Calculated properties

We ran r2SCAN meta-GGA on Ni6AlSi (space group P4/mmm, no. 123) and found that its electronic density of states at the Fermi level N(E_F) is 0.66 per eV per atom.
We ran r²SCAN+rVV10 on the 193Ir Mössbauer spectrum of TlAg2IrCl6 (space group R-3, no. 148) and found that its Ir isomer shift relative to Ir metal is -1.90 mm/s.